formula  case  method  remark  result
Si(100)-(2×1), with one Cl on each dimer atom  etch step (*Ge)SiCl3 + HCl(g) → *GeH + SiCl4(g) (HCl breaking the last Si-Ge back bond; once the site has reacted with 2 Cl2; Ge in place of two of the site's Si neighbours), 1.18 nm² cell  rev-vdW-DF2//r²SCAN+rVV10  r2SCAN+rVV10 missed its lab check on barriers; a higher saddle may lie on the way; a lower path may exist; includes the strain of a crowded layer; other bonds change too  activation barrier (from an intermediate) 2.50 eV; transition-state energy (relative to the separated reactants) 0.46 eV; reverse barrier (from the adsorbed products) 3.22 eV
a-SiO2 with 4.1 OH/nm²  etch step (*O)3Si(OH) + HF(g) + MeOH(g) → (*O)3SiF + CH3OH(g) + H2O(g) (HF replacing OH, with MeOH as the proton's relay), site with one Si atom initially bonded to four O atoms (1.59, 1.61, 1.64, 1.65 Å), 1.45 nm² surface cell  ωB97M-V//r²SCAN+rVV10 with a CCSD(T) cluster correction  r2SCAN+rVV10 missed its lab check on barriers; one patch of a glass that a learned potential made; one site of one small amorphous model; the surface is metastable, as it has a lower form  activation barrier (from the adsorbed state) 1.04 eV; transition-state energy (relative to the separated reactants) -0.25 eV; reverse barrier (from the adsorbed products) 0.67 eV
β-Si3N4(0001) with 6.0 OH/nm² and 6.0 NH/nm²  reaction O-H* + HfCp(OMe)3 → O-Hf(OMe)3* + CpH (HfCp(OMe)3 = (cyclopentadienyl)trimethoxohafnium), simulation cell cross-section 1.50 nm²  HSE06-D3(BJ)//r²SCAN+rVV10  r2SCAN+rVV10 missed its lab check on barriers; a higher saddle may lie on the way; the slab has a lower form  activation barrier (from the adsorbed state) 1.13 eV; transition-state energy (relative to the separated reactants) -0.08 eV